Computed values

Task: estimate the r2SCAN result for La2Pd3Zn4In [P-4m2, no. 115].
Answer: reflectance (450 nm) 51 %, reflectance (550 nm) 57 %, reflectance (633 nm) 62 % and reflectance (650 nm) 64 %

Task: estimate the r2SCAN result for BaPt2Au4 [I4/mmm, no. 139].
Answer: reflectance (450 nm) 49 %, reflectance (550 nm) 49 %, reflectance (633 nm) 53 % and reflectance (650 nm) 54 %

Q: What does r2SCAN give for V2FeRh [P4/mmm]?
A: The reflectance (450 nm) is 53 %, the reflectance (550 nm) is 56 %, the reflectance (633 nm) is 61 % and the reflectance (650 nm) is 61 %.

Q: What does r2SCAN give for Pt7AlSi2 [I4/mmm]?
A: The reflectance (450 nm) is 58 %, the reflectance (550 nm) is 60 %, the reflectance (633 nm) is 58 % and the reflectance (650 nm) is 58 %.

Q: What does r²SCAN+rVV10 give for MgPtTe2 [Immm, no. 71]?
A: The reflectance (450 nm) is 41 %, the reflectance (550 nm) is 46 %, the reflectance (633 nm) is 46 % and the reflectance (650 nm) is 45 %.

Task: estimate the r2SCAN result for Ca3Ag4In [P4/mmm, no. 123].
Answer: reflectance (450 nm) 68 %, reflectance (550 nm) 70 %, reflectance (633 nm) 71 % and reflectance (650 nm) 73 %

Q: What does r2SCAN give for Nb12ZnGa3 [Pmmm]?
A: The reflectance (450 nm) is 54 %, the reflectance (550 nm) is 59 %, the reflectance (633 nm) is 62 % and the reflectance (650 nm) is 61 %.

Q: What does r2SCAN give for ScB2C2 [Pbam, no. 55]?
A: The reflectance (450 nm) is 25 %, the reflectance (550 nm) is 25 %, the reflectance (633 nm) is 33 % and the reflectance (650 nm) is 35 %.

Task: estimate the r2SCAN result for Cu6TiVSe8 [P-4m2, no. 115].
Answer: reflectance (450 nm) 32 %, reflectance (550 nm) 27 %, reflectance (633 nm) 30 % and reflectance (650 nm) 29 %

Task: estimate the r2SCAN result for LaAg2SnSi [I4mm, no. 107].
Answer: reflectance (450 nm) 50 %, reflectance (550 nm) 50 %, reflectance (633 nm) 48 % and reflectance (650 nm) 47 %

Task: estimate the r2SCAN result for TiNbSnC [P-3m1, no. 164].
Answer: reflectance (450 nm) 45 %, reflectance (550 nm) 44 %, reflectance (633 nm) 47 % and reflectance (650 nm) 48 %

Task: estimate the r2SCAN result for ZrSnSb [P4/nmm].
Answer: reflectance (450 nm) 51 %, reflectance (550 nm) 47 %, reflectance (633 nm) 46 % and reflectance (650 nm) 46 %

Q: What does r2SCAN give for AgGa5Bi [P4/mmm, no. 123]?
A: The reflectance (450 nm) is 83 %, the reflectance (550 nm) is 83 %, the reflectance (633 nm) is 84 % and the reflectance (650 nm) is 84 %.

Task: estimate the r2SCAN result for Ba3AgTl2 [Cmmm, no. 65].
Answer: reflectance (450 nm) 52 %, reflectance (550 nm) 58 %, reflectance (633 nm) 60 % and reflectance (650 nm) 61 %

Task: estimate the r2SCAN result for MgGa2Al6 [C2/m].
Answer: reflectance (450 nm) 90 %, reflectance (550 nm) 90 %, reflectance (633 nm) 88 % and reflectance (650 nm) 87 %

Q: What does r2SCAN give for Ni8Ge2Si [C2/m, no. 12]?
A: The reflectance (450 nm) is 47 %, the reflectance (550 nm) is 54 %, the reflectance (633 nm) is 58 % and the reflectance (650 nm) is 60 %.